{"compound": "monoclinic HfO2", "space_group": "P21/c", "system": "Ti on Hf's site next to interstitial N, charge -1, at a 3-fold site of O, C1 symmetry", "method": "HSE06 at r²SCAN's lattice", "remark": "the structure may be metastable in r2SCAN", "N–O bond length at the defect [Å]": 1.433}
{"compound": "α-quartz SiO2", "space_group": "P3221", "system": "Mg on Si's site next to N on O's site, charge +2, C1 symmetry", "method": "DFT (r2SCAN)", "minimum N-O bond distance at the defect site [Å]": 1.284, "total magnetic moment (spin contribution) [μ_B]": 1}